DFT results

At the LAK on r2SCAN geometries level, an O atom (bonded to 1 In, 1 Ga and 1 Zn; 3.79 Å from the defect) at interstitial H (charge +1; as a hydroxyl; nearest metals Ga at 2.3 Å, Ga at 2.7 Å, Zn at 2.7 Å, In at 2.8 Å and Zn at 3.0 Å) in amorphous InGaZnO4 (cooled at 270 K/ps) (remark: such values missed their lab check; a learned potential made the glass) shows a ¹⁷O quadrupolar coupling constant C_Q of 3.62 MHz.